First-principles data

| compound | system | theory | remark | result |
|---|---|---|---|---|
| amorphous mixed oxide of indium, gallium and zinc in the atomic proportions 3:1:1 | In atom (bonded to 5 O; 3.97 Å from the defect) at an O vacancy with one H 2.2 Å away (charge -1; as H on metal; the missing O was bonded to 2 In and 1 Zn; the metals nearest to the vacant site are In at 1.6 Å, Zn at 1.7 Å, In at 2.4 Å, Ga at 3.3 Å and In at 3.5 Å) | HSE06 on r2SCAN geometries | such values missed their lab check, which had only other elements; a learned potential made the glass; it may ionize in a larger cell; metals trap two of the electrons, and in HSE06 such forms are almost never as stable as charge +1 | ¹¹⁵In nuclear quadrupole coupling constant (C_Q) 256 MHz |
| In-Ga-O in the amorphous phase (In:Ga at. ratio 1:2) | In atom (bonded to 5 O at 2.06 to 2.19 Å), quenched structure 5, no defects | HSE06 on r2SCAN geometries | such values missed their lab check, which had only other elements; a learned potential made the glass | ¹¹⁵In nuclear quadrupole coupling constant (C_Q) -179 MHz |
| amorphous mixed oxide of indium, gallium and zinc in the atomic proportions 3:2:1 | In atom (bonded to 5 O; 3.04 Å from the defect) at interstitial H (charge +1; as a hydroxyl; nearest metals Zn at 2.3 Å, Ga at 2.4 Å, In at 2.6 Å, Ga at 3.0 Å and In at 3.0 Å) | LAK on r2SCAN geometries | such values missed their lab check, which had only other elements; a learned potential made the glass | ¹¹⁵In nuclear quadrupole coupling constant (C_Q) -262 MHz |
| In-Zn-O in the amorphous phase (In:Zn at. ratio 1:1) | In atom (bonded to 6 O at 2.03 to 2.64 Å), quenched structure 6, no defects | r²SCAN | such values missed their lab check, which had only other elements; a learned potential made the glass | ¹¹⁵In nuclear quadrupole coupling constant (C_Q) -384 MHz; quadrupole asymmetry parameter η 0.74 |
| InGaZnO$_{4}$ in a low-density amorphous state at 5.24 g/cm³ | In atom (bonded to 5 O; 2.75 Å from the defect) at an O vacancy with one H 2.6 Å away (charge -1; as H on metal; the missing O was bonded to 2 In and 2 Zn; the metals nearest to the vacant site are In at 1.6 Å, In at 2.0 Å, Zn at 2.2 Å, Zn at 2.3 Å and Ga at 3.4 Å) | LAK on r2SCAN geometries | such values missed their lab check, which had only other elements; a learned potential made the glass; metals trap two of the electrons, and in HSE06 such forms are almost never as stable as charge +1 | ¹¹⁵In nuclear quadrupole coupling constant (C_Q) 245 MHz |
| amorphous In-Ga-Zn oxide (In:Ga:Zn = 5:1:3) | In atom (bonded to 5 O and 1 H; to 6 O without the defect; 1.89 Å from the defect) at interstitial H (charge -1; as H on metal; nearest metals Zn at 1.7 Å, In at 1.9 Å, Zn at 2.6 Å, In at 3.2 Å and In at 3.3 Å) | r²SCAN | such values missed their lab check, which had only other elements; a learned potential made the glass; usually not the lowest form at this charge; includes a lasting rearrangement of the glass | ¹¹⁵In nuclear quadrupole coupling constant (C_Q) 179 MHz; quadrupole asymmetry parameter η 0.67 |
| amorphous mixed oxide of indium, gallium and zinc in the atomic proportions 10:1:1 | In atom (bonded to 5 O; 2.67 Å from the defect) at interstitial H (charge -1; as a hydroxyl; nearest metals In at 2.3 Å, Zn at 2.4 Å, In at 2.5 Å, In at 2.7 Å and In at 2.9 Å) | HSE06 on r2SCAN geometries | such values missed their lab check, which had only other elements; a learned potential made the glass; it may ionize in a larger cell; metals trap two of the electrons, and in HSE06 such forms are almost never as stable as charge +1; includes a lasting rearrangement of the glass | ¹¹⁵In nuclear quadrupole coupling constant (C_Q) 159 MHz |
| amorphous In-Zn oxide (In:Zn = 1:3) | In atom (bonded to 5 O and 1 H; to 6 O without the defect; 2.20 Å from the defect) at an O vacancy holding one H (charge +1; as H on metal; the missing O was bonded to 1 In and 3 Zn; nearest metals Zn at 1.7 Å, Zn at 2.2 Å, In at 2.2 Å, Zn at 2.5 Å and Zn at 3.2 Å) | r²SCAN | such values missed their lab check, which had only other elements; a learned potential made the glass; the sign means little, as η is near 1 | ¹¹⁵In nuclear quadrupole coupling constant (C_Q) 223 MHz; quadrupole asymmetry parameter η 0.97 |